First-principles data

HSE gives NiPtGeO6 in Cm a calculated band gap E<sub>g</sub> of 2.24 eV. DFT-LDA predicts that Bi2Te3-type In2Te3 in R-3m (+2.4% uniaxial strain along [0001]) has a lowest zone-center optical phonon frequency (negative if imaginary) of 23.15 cm⁻¹.